Sc3Rh5Pd2P2 (I4/mmm) by r²SCAN -> permittivity at 633 nm (ε1) 4.8, permittivity at 633 nm (ε2) 23
Ba2PdIn2 (C2/m) by r²SCAN -> permittivity at 633 nm (ε1) -3.8, permittivity at 633 nm (ε2) 11